Formula & System & Functional & Remark & Energy to press the molecule through the layer, relative to the gas [eV] \\
\hline
Mo((CH3)3CN)2(N(CH3)2)2 adsorbed on Mo(110) precovered with 3.4 N(CH3)2 per nm² & 1.75 nm² of surface per periodic cell & r2SCAN+rVV10//rev-vdW-DF2 & a rough estimate, and no saddle & 0.30 \\